Computed values

r2SCAN meta-GGA predicts that an O atom (neighbours Zn at 1.93 Å (which has 4 O), Zn at 2.05 Å (4 O), In at 2.18 Å (6 O), In at 2.39 Å (6 O); 2.59 Å from the defect) at an O vacancy (charge 0; the missing O was bonded to 1 In, 1 Ga and 2 Zn; nearest metals Ga at 1.5 Å, Zn at 1.8 Å, In at 2.3 Å, Zn at 2.6 Å and Ga at 3.4 Å) in a-InGaZnO4 (cooling rate 270 K/ps) (remark: such values missed their lab check; a learned potential made the glass; the structure isn't a minimum in HSE06; includes a lasting rearrangement of the glass; the sign means little, as η is near 1) has a quadrupole coupling C_Q of ¹⁷O of -1.33 MHz and a field-gradient asymmetry η of 0.91.